Formula & Symmetry & Case & Theory & Remark & Result \\
\hline
OZn & - & Ag$_{Zn}$-In$_{Zn}$ complex, charge +1, spin 1/2, about C1 symmetry, nucleus: O with 4 Zn at 1.97 to 2.01 Å, 3.06 Å from the atom with the most spin & DD-PBE0 on HSE06 geometries & - & isotropic ¹⁷O HFCC -7.63 MHz; anisotropic part b of the ¹⁷O hyperfine interaction (A∥ = a$_{iso}$ + 2b) -2.28 MHz; ¹⁷O quadrupole coupling constant 0.64 MHz; net spin within the atom's Voronoi cell 0.014 electrons \\
HfSiO4 & I41/amd & Si on Hf's site next to interstitial H, charge +2, spin 1/2, about C1 symmetry, nucleus: O with 1 Si at 1.67 Å and 1 Hf at 2.15 Å, with the most spin & HSE06 hybrid DFT & - & isotropic ¹⁷O HFCC -48.7 MHz; anisotropic part b of the ¹⁷O hyperfine interaction (A∥ = a$_{iso}$ + 2b) -116 MHz; ¹⁷O quadrupole coupling constant -12.6 MHz; EFG asymmetry parameter η 0.66; net spin within the atom's Voronoi cell 0.748 electrons; s-projected spin magnetization within the atom's PAW sphere 0.011 electrons \\
rutile O$_2$Ti & - & Rh$_{Ti}$ defect, charge +1, spin 1, about Cs symmetry, nucleus: O with 3 Ti at 1.93 to 1.98 Å, 3.53 Å from the atom with the most spin, mean of 2 alike & r²SCAN on HSE06 geometries & in a test radical the isotropic part was over 25% off the all-electron value & isotropic ¹⁷O HFCC -1.92 MHz; anisotropic part b of the ¹⁷O hyperfine interaction (A∥ = a$_{iso}$ + 2b) -0.76 MHz \\
θ-Al2O3 & C2/m & N on O's site next to N on O's site, charge -1, spin 1/2, on the O site with 3 Al at a mean 1.79 Å and the O site with 3 Al at a mean 1.79 Å, about C2h symmetry, nucleus: O with 4 Al at 1.80 to 2.05 Å, 2.79 Å from the atom with the most spin, mean of 4 alike & r²SCAN on HSE06 geometries & this charge is never the stable one; in a test radical the isotropic part was over 25% off the all-electron value & isotropic ¹⁷O HFCC 3.76 MHz; anisotropic part b of the ¹⁷O hyperfine interaction (A∥ = a$_{iso}$ + 2b) -0.16 MHz \\
AlN & - & O$_{N}$-O$_{N}$ complex, charge -1, spin 1/2, about C1 symmetry, nucleus: O with 3 Al at 1.80 to 1.91 Å, part of the defect, 1.91 Å from the atom with the most spin & HSE06 hybrid DFT & this charge is never the stable one & isotropic ¹⁷O HFCC -9.37 MHz; anisotropic part b of the ¹⁷O hyperfine interaction (A∥ = a$_{iso}$ + 2b) -5.25 MHz; ¹⁷O quadrupole coupling constant 2.97 MHz; EFG asymmetry parameter η 0.54; net spin within the atom's Voronoi cell 0.026 electrons; s-projected spin magnetization within the atom's PAW sphere 0.001 electrons \\
monoclinic HfO$_2$ & P2$_1$/c & Mg$_{Hf}$-Sc$_{Hf}$ complex, charge 0, spin 1/2, about C1 symmetry, nucleus: O with 1 O at 1.33 Å, 1 Sc at 2.28 Å, 1 Hf at 2.30 Å and 1 Mg at 2.44 Å, with the most spin & r²SCAN on HSE06 geometries & in a test radical the isotropic part was over 25% off the all-electron value & isotropic ¹⁷O HFCC -61.3 MHz; anisotropic part b of the ¹⁷O hyperfine interaction (A∥ = a$_{iso}$ + 2b) -71.5 MHz \\
monoclinic Ga$_2$O$_3$ & - & Li$_{Ga}$-Zr$_{Ga}$ complex, charge +1, spin 1, on the Ga site with 4 O at a mean 1.84 Å and the Ga site with 6 O at a mean 2.00 Å, about C1 symmetry, nucleus: O with 2 Ga at 1.89 to 2.01 Å and 1 Li at 1.92 Å, 2.99 Å from the atom with the most spin & r²SCAN on HSE06 geometries & in a test radical the isotropic part was over 25% off the all-electron value & isotropic ¹⁷O HFCC -51.1 MHz; anisotropic part b of the ¹⁷O hyperfine interaction (A∥ = a$_{iso}$ + 2b) -58.5 MHz \\
rutile SnO2 & P42/mnm & Sc on Sn's site, charge +1, spin 1, about C2v symmetry, nucleus: O with 2 Sn at 2.06 Å and 1 Sc at 2.08 Å, 2.9 Å from the atom with the most spin, mean of 2 alike & PBEsol on HSE06 geometries & not a gapped ground state in this method & isotropic ¹⁷O HFCC -1.36 MHz; anisotropic part b of the ¹⁷O hyperfine interaction (A∥ = a$_{iso}$ + 2b) -3.78 MHz; ¹⁷O quadrupole coupling constant 4.31 MHz; net spin within the atom's Voronoi cell 0.066 electrons \\
ordered Hf$_{0.5}$Zr$_{0.5}$O$_2$ & Pc & Sc$_{Hf}$ defect, polar orthorhombic phase, Hf and Zr in alternate (001) planes, charge +1, spin 1, about C1 symmetry, nucleus: O with 2 Zr at 2.06 to 2.14 Å and 1 Hf at 2.15 Å, 2.68 Å from the atom with the most spin & r²SCAN on HSE06 geometries & a lower, rearranged state exists; in a test radical the isotropic part was over 25% off the all-electron value & isotropic ¹⁷O HFCC -4.21 MHz; anisotropic part b of the ¹⁷O hyperfine interaction (A∥ = a$_{iso}$ + 2b) -5.20 MHz \\
MgO & - & Ga$_{Mg}$-Ga$_{Mg}$ complex, charge +1, spin 1/2, about C2v symmetry, nucleus: O with 1 Ga at 2.04 Å and 5 Mg at 2.11 to 2.19 Å, 4.74 Å from the atom with the most spin, mean of 2 alike & HSE06 hybrid DFT & this charge is never the stable one & isotropic ¹⁷O HFCC -10.5 MHz; anisotropic part b of the ¹⁷O hyperfine interaction (A∥ = a$_{iso}$ + 2b) -0.50 MHz; ¹⁷O quadrupole coupling constant -2.47 MHz; EFG asymmetry parameter η 0.07; net spin within the atom's Voronoi cell 0.004 electrons; s-projected spin magnetization within the atom's PAW sphere 0.001 electrons \\
hexagonal La2O3 & P-3m1 & Zn on La's site, charge -2, spin 1/2, about Cs symmetry, nucleus: O with 1 Zn at 2.14 Å and 3 La at 2.40 to 2.43 Å, 2.14 Å from the atom with the most spin, mean of 3 alike & PBEsol on HSE06 geometries & this charge is never the stable one & isotropic ¹⁷O HFCC -55.2 MHz; anisotropic part b of the ¹⁷O hyperfine interaction (A∥ = a$_{iso}$ + 2b) -5.85 MHz; ¹⁷O quadrupole coupling constant -2.63 MHz; net spin within the atom's Voronoi cell 0.054 electrons \\
monoclinic O$_2$Zr & P2$_1$/c & S$_{O}$ defect, charge +3, spin 1/2, on the O site with 3 Zr at a mean 2.09 Å, about C1 symmetry, nucleus: O with 3 Zr at 2.06 to 2.17 Å, 2.54 Å from the atom with the most spin & r²SCAN on HSE06 geometries & this charge is never the stable one; in a test radical the isotropic part was over 25% off the all-electron value & isotropic ¹⁷O HFCC -20.7 MHz; anisotropic part b of the ¹⁷O hyperfine interaction (A∥ = a$_{iso}$ + 2b) -15.4 MHz \\
cubic O$_3$Y$_2$ & Ia$\bar{3}$ & Ca$_{Y}$ defect, charge 0, spin 1/2, on the Y site with 6 O at a mean 2.28 Å, about C1 symmetry, nucleus: O with 4 Y at 2.25 to 2.33 Å, 2.84 Å from the atom with the most spin & HSE06 hybrid DFT & a lower, rearranged state exists & isotropic ¹⁷O HFCC -7.01 MHz; anisotropic part b of the ¹⁷O hyperfine interaction (A∥ = a$_{iso}$ + 2b) -10.0 MHz; net spin within the atom's Voronoi cell 0.057 electrons; s-projected spin magnetization within the atom's PAW sphere 0.001 electrons; site-projected net spin of p character (PAW sphere) 0.053 electrons \\
α-quartz SiO2 & P3221 & Os on Si's site, charge -1, spin 3/2, about C2 symmetry, nucleus: O with 2 Si at 1.61 Å, 4.44 Å from the atom with the most spin, mean of 2 alike & DD-PBE0 on HSE06 geometries & - & isotropic ¹⁷O HFCC -0.22 MHz; anisotropic part b of the ¹⁷O hyperfine interaction (A∥ = a$_{iso}$ + 2b) -0.15 MHz; ¹⁷O quadrupole coupling constant -5.58 MHz; net spin within the atom's Voronoi cell 0.001 electrons \\